Computed values

PET-OMat-S (machine-learned potential) predicts that the (001) facet of monoclinic Cu3 La3 Ni1 (space group C2/m) (14.5 Å slab) has a γ_surf of 0.9 J m-2.
PBEsol predicts that tetragonal Ce1 Mn2 Si2 (space group I4/mmm) has a volume of 16 Å3/atom.
HSE12s gives the neutral Ge_Sn defect (site 1 of 6) in triclinic Ge3 Si1 Sn3 (space group P1) (supercell of 42 atoms) (remark: doubtful) a DOS within ~0.4 eV of E_F of 0.054 states/eV per atom.
r2SCAN+D3(BJ) predicts that Sr4Sn2PO7 (space group Cm) (middle pair) has a pair association energy (negative favors association) of -4.191 eV.
HSE06 predicts that the Pd_Ni defect (9-fold site) in a sheet of Ni2 Ta1 Te3 (substitution level 1/12) has a substitutional energy of 0.0 eV.
HSE06 gives the (112̄0) facet of 4H hexagonal Ag (5.7 Å slab) (remark: doubtful) an electron work function of 3.9 eV. In the lab, Ag (Fm-3m) shows a work function of 4.3 eV (approximate).
mBEEF gives Ti (space group P6/mmm) a DOS within ~0.4 eV of E_F of 1.044 states/eV per atom.
PBEsol+DMFT gives Lu substituting for Cr in AlB2-type CrB2 (space group P6/mmm) (1 in 8) a maximum PM-phase persistent d-shell moment of 1.142 μ_B and a largest instantaneous d-shell magnetic moment of 2.199 μ_B.
WC gives the neutral Sᵢ defect in monoclinic Co1 Ge1 Li2 S4 (space group Pc) (32-atom cell, chemical potentials of the pure elements) (remark: doubtful: it includes the strain energy of another functional's geometry) a formation energy E_f of 1.0 eV.
SOGGA11 gives cubic ordered AlSb₀.₇₅P₀.₂₅ (space group P4̄3m) a volume of 27 Å3/atom.
PBEsol gives the (010) surface of MgCdZnTe3 (space group Imm2) (4.5 Å film) a γ_surf of 0.3 J m-2.
r²SCAN predicts that the (0001) facet of trigonal Ag7 Pd2 (space group P3̄1m) (20.8 Å slab) has a mean nearest-neighbour distance of 2.839 Å, a separation of the film's two opposite outermost atomic planes of 18.61 Å and a minimum distance between any two atoms of 2.832 Å.
HSE06 predicts that orthorhombic Br3 Cs4 H1 (space group Cmmm) has an a-axis lattice constant of 10.18 Å, a b of 14.36 Å and a cell parameter along the c axis of 5.081 Å.
MS1 predicts that tetragonal Co4 Ga4 Ir2 Mn4 Ni1 Pd1 (space group I4̄2m) has a DOS within ~0.4 eV of E_F of 0.447 states/eV per atom, a degree of spin polarisation around E_F of 39.85 % and a highest spin moment of any atom of 3.367 μ_B.
HSE06 predicts that the (100) facet of orthorhombic ordered Cd₀.₂Hg₀.₄Zn₀.₄Se (space group Imm2) (8.3 Å slab) has an ionization potential of 5.9 eV.
HSE06 gives the neutral V_Sn defect (site 3 of 3) in monoclinic Pb4 S4 Se3 Sn3 (space group Cm) (supercell of 42 atoms) (remark: doubtful: the cells may differ in a second way, such as a distortion that only some of them made, so their differences needn't come from the stated change) a computed widest gap in the density of states around E_F of 0.692 eV and a computed energy gap between occupied and unoccupied states of 0.692 eV.
r²SCAN gives the neutral Ti_Ga defect in rhombohedral C3 Ga2 Ti5 (space group R3̄m) (supercell of 40 atoms) an average outward displacement of the defect's nearest neighbors of 0.014 Å and a maximum change in position of a host atom of 0.079 Å.
r²SCAN predicts that the (110) facet of tetragonal Pt1 Y5 Zn4 (space group P4/mmm) (5.0 Å slab) has a γ_surf of 1.2 J m-2.
PBEsol gives cubic Mn3 Si1 (space group Fm3̄m) (remark: doubtful) a net spin moment of 0.3 μB per atom.
DD-RSH-CAM gives the In_Cu defect in delafossite CuAlO₂ (space group R3̄m) (substitution level 1/7) a computed widest gap in the density of states around E_F of 2.370 eV and a computed energy gap between occupied and unoccupied states of 2.370 eV.
HISS+SOC gives a 2D slab of monoclinic Sb1 Sc1 Se2 Te1 (space group Cm) (2-layer-thick film) a computed minimum direct band gap of 0.651 eV.
HISS gives Sr4Au2N (space group I4/mmm) a DOS within ~0.2 eV of E_F of 0.376 states/eV per atom.
r²SCAN gives orthorhombic ordered In₀.₂₅Ga₀.₇₅Sb₀.₂₅As₀.₇₅ (space group Pmm2) (remark: doubtful: two programs disagree under PBEsol) a volume of 26 Å3/atom.
optPBE-vdW predicts that the neutral V_Co defect in rhombohedral Al4 Co2 Cu1 Ru1 (space group R3̄m) (supercell of 32 atoms) has a DOS within ~0.4 eV of E_F of 0.513 states/eV per atom.